We ran r2SCAN on anatase hafnium dioxide and found that its n(Hf 5d) per atom summed over filled states is 1.7, its centre of gravity of the occupied Hf 5d states with respect to the top of the valence band is -2.82 eV, its n(O 2p) per atom summed over filled states is 4.9 and its centre of gravity of the occupied O 2p states with respect to the top of the valence band is -1.85 eV.

When In₃Ir₂La₃ [P6̄2m, #189] is calculated with r2SCAN, the n(La 5d) per atom summed over filled states is 2.2, the normalized first moment of the occupied La 5d projected density of states about E_F is -2.42 eV, the n(La 4f) per atom summed over filled states is 0.2, the normalized first moment of the occupied La 4f projected density of states about E_F is -1.60 eV, the n(Ir 5d) per atom summed over filled states is 8.1 and the normalized first moment of the occupied Ir 5d projected density of states about E_F is -2.18 eV.

When LaO₇Ti₃ [P2₁/m, #11] is calculated with r²SCAN+U, the n(La 5d) per atom summed over filled states is 1.0, the centre of gravity of the occupied La 5d states with respect to the top of the valence band is -5.17 eV, the n(La 4f) per atom summed over filled states is 0.2, the centre of gravity of the occupied La 4f states with respect to the top of the valence band is -4.15 eV, the n(Ti 3d) per atom summed over filled states is 2.0 and the centre of gravity of the occupied Ti 3d states with respect to the top of the valence band is -5.22 eV.

We ran r2SCAN on TiRh5Zn2 [I4/mmm] and found that its n(Ti 3d) per atom summed over filled states is 2.7, its normalized first moment of the occupied Ti 3d projected density of states about E_F is -2.45 eV, its n(Rh 4d) per atom summed over filled states is 8.4, its normalized first moment of the occupied Rh 4d projected density of states about E_F is -2.63 eV, its n(Zn 3d) per atom summed over filled states is 10 and its normalized first moment of the occupied Zn 3d projected density of states about E_F is -7.10 eV.

When Ge₃La₆S₂Se [C2/m, #12] is calculated with r²SCAN+rVV10, the n(La 5d) per atom summed over filled states is 2.0, the n(La 4f) per atom summed over filled states is 0.1, the normalized first moment of the occupied La 4f projected density of states about E_F is -1.42 eV, the n(Ge 4s) per atom summed over filled states is 1.4, the normalized first moment of the occupied Ge 4s projected density of states about E_F is -7.12 eV and the n(Ge 4p) per atom summed over filled states is 3.1.

When CuInNi₂ [Pmmn, #59] is calculated with r2SCAN, the n(In 5p) per atom summed over filled states is 2.6 and the normalized first moment of the occupied In 5p projected density of states about E_F is -3.80 eV.

We ran r²SCAN+rVV10 on La7Fe2Bi3 [Cmmm] and found that its n(La 5d) per atom summed over filled states is 2.2, its normalized first moment of the occupied La 5d projected density of states about E_F is -2.08 eV, its n(La 4f) per atom summed over filled states is 0.2, its normalized first moment of the occupied La 4f projected density of states about E_F is -1.44 eV, its n(Fe 3d) per atom summed over filled states is 7.0 and its normalized first moment of the occupied Fe 3d projected density of states about E_F is -1.92 eV.

When Nb3Fe5Co3Al [P3m1] is calculated with r2SCAN, the n(Al 3p) per atom summed over filled states is 2.6 and the normalized first moment of the occupied Al 3p projected density of states about E_F is -3.60 eV.

When K4HgAs2 [R-3m] is calculated with r²SCAN+rVV10, the n(As 4p) per atom summed over filled states is 4.6 and the centre of gravity of the occupied As 4p states with respect to the top of the valence band is -0.82 eV.

We ran r²SCAN+rVV10 on La₄Se₇Y [Cm, #8] and found that its n(La 5d) per atom summed over filled states is 1.8, its n(La 4f) per atom summed over filled states is 0.2, its normalized first moment of the occupied La 4f projected density of states about E_F is -3.07 eV, its n(Y 4d) per atom summed over filled states is 1.8, its n(Se 4p) per atom summed over filled states is 4.6 and its normalized first moment of the occupied Se 4p projected density of states about E_F is -3.77 eV.

When As₅BO₂₀Pb₆ [P4̄, #81] is calculated with r2SCAN, the n(As 4s) per atom summed over filled states is 0.5, the centre of gravity of the occupied As 4s states with respect to the top of the valence band is -8.64 eV, the n(As 4p) per atom summed over filled states is 1.2, the centre of gravity of the occupied As 4p states with respect to the top of the valence band is -4.85 eV, the n(O 2p) per atom summed over filled states is 4.9 and the centre of gravity of the occupied O 2p states with respect to the top of the valence band is -2.70 eV.

When CaI₆Mg₂ [C2/m, #12] is calculated with r²SCAN+rVV10, the n(I 5p) per atom summed over filled states is 5.6 and the centre of gravity of the occupied I 5p states with respect to the top of the valence band is -1.44 eV.

We ran r²SCAN+U on CrO₆RhSn [P4₂nm, #102] and found that its n(Sn 5p) per atom summed over filled states is 0.8, its normalized first moment of the occupied Sn 5p projected density of states about E_F is -5.12 eV, its n(O 2p) per atom summed over filled states is 4.9 and its normalized first moment of the occupied O 2p projected density of states about E_F is -3.74 eV.

We ran r²SCAN+rVV10 on Ag₂Pd₃Te₈ [C2/m, #12] and found that its n(Ag 4d) per atom summed over filled states is 9.8, its normalized first moment of the occupied Ag 4d projected density of states about E_F is -4.82 eV, its n(Pd 4d) per atom summed over filled states is 9.1, its normalized first moment of the occupied Pd 4d projected density of states about E_F is -3.75 eV, its n(Te 5s) per atom summed over filled states is 1.9 and its normalized first moment of the occupied Te 5s projected density of states about E_F is -11.70 eV.

We ran r2SCAN on NpOS [P4/nmm, #129] and found that its n(S 3p) per atom summed over filled states is 4.4 and its normalized first moment of the occupied S 3p projected density of states about E_F is -2.41 eV.

When uranium rhodium germanium [Pnma, #62] is calculated with r2SCAN, the n(U 6d) per atom summed over filled states is 2.7, the normalized first moment of the occupied U 6d projected density of states about E_F is -3.03 eV, the n(U 5f) per atom summed over filled states is 2.9, the normalized first moment of the occupied U 5f projected density of states about E_F is -0.78 eV, the n(Rh 4d) per atom summed over filled states is 8.2 and the normalized first moment of the occupied Rh 4d projected density of states about E_F is -2.92 eV.

We ran r2SCAN on LaRhPt2Ga4 [R-3m] and found that its n(La 5d) per atom summed over filled states is 2.1, its normalized first moment of the occupied La 5d projected density of states about E_F is -2.27 eV, its n(La 4f) per atom summed over filled states is 0.2, its normalized first moment of the occupied La 4f projected density of states about E_F is -1.25 eV, its n(Rh 4d) per atom summed over filled states is 8.4 and its normalized first moment of the occupied Rh 4d projected density of states about E_F is -2.86 eV.

We ran r2SCAN on KBaSiO3(OH) [P21] and found that its n(Si 3p) per atom summed over filled states is 0.9, its centre of gravity of the occupied Si 3p states with respect to the top of the valence band is -3.30 eV, its n(O 2p) per atom summed over filled states is 5.2 and its centre of gravity of the occupied O 2p states with respect to the top of the valence band is -2.00 eV.

When CuLa₂Ni₃Sn₄ [P4̄m2, #115] is calculated with r2SCAN, the n(La 5d) per atom summed over filled states is 2.2, the normalized first moment of the occupied La 5d projected density of states about E_F is -2.35 eV, the n(La 4f) per atom summed over filled states is 0.2, the normalized first moment of the occupied La 4f projected density of states about E_F is -1.58 eV, the n(Ni 3d) per atom summed over filled states is 8.9 and the normalized first moment of the occupied Ni 3d projected density of states about E_F is -1.73 eV.

When Br₃La₅O₁₀Se₂ [C2/m, #12] is calculated with r2SCAN, the n(La 5d) per atom summed over filled states is 1.1, the centre of gravity of the occupied La 5d states with respect to the top of the valence band is -2.08 eV, the n(La 4f) per atom summed over filled states is 0.2, the centre of gravity of the occupied La 4f states with respect to the top of the valence band is -1.21 eV, the n(Se 4p) per atom summed over filled states is 2.1 and the centre of gravity of the occupied Se 4p states with respect to the top of the valence band is -5.20 eV.

When Cs₂S₃V [Cmcm, #63] is calculated with r²SCAN+rVV10, the n(Cs 5p) per atom summed over filled states is 6.0, the centre of gravity of the occupied Cs 5p states with respect to the top of the valence band is -8.68 eV, the n(V 3d) per atom summed over filled states is 3.7, the centre of gravity of the occupied V 3d states with respect to the top of the valence band is -2.23 eV, the n(S 3p) per atom summed over filled states is 4.9 and the centre of gravity of the occupied S 3p states with respect to the top of the valence band is -2.48 eV.

When Br₄CoKNa [P2₁/m, #11] is calculated with r²SCAN+U+rVV10, the n(K 3p) per atom summed over filled states is 6.0, the centre of gravity of the occupied K 3p states with respect to the top of the valence band is -12.14 eV, the n(Co 3d) per atom summed over filled states is 7.3, the centre of gravity of the occupied Co 3d states with respect to the top of the valence band is -3.00 eV, the n(Br 4p) per atom summed over filled states is 5.6 and the centre of gravity of the occupied Br 4p states with respect to the top of the valence band is -1.35 eV.

We ran r2SCAN on FeIn₂La₆Ni [I4mm, #107] and found that its n(Ni 3d) per atom summed over filled states is 8.8, its normalized first moment of the occupied Ni 3d projected density of states about E_F is -2.96 eV, its n(In 5s) per atom summed over filled states is 1.3, its normalized first moment of the occupied In 5s projected density of states about E_F is -4.81 eV, its n(In 5p) per atom summed over filled states is 2.4 and its normalized first moment of the occupied In 5p projected density of states about E_F is -0.79 eV.

When MnPt₂Zn [P4/mmm, #123] is calculated with r2SCAN, the n(Mn 3d) per atom summed over filled states is 5.5, the normalized first moment of the occupied Mn 3d projected density of states about E_F is -2.99 eV, the n(Pt 5d) per atom summed over filled states is 9.2, the normalized first moment of the occupied Pt 5d projected density of states about E_F is -3.49 eV, the n(Zn 3d) per atom summed over filled states is 10 and the normalized first moment of the occupied Zn 3d projected density of states about E_F is -7.39 eV.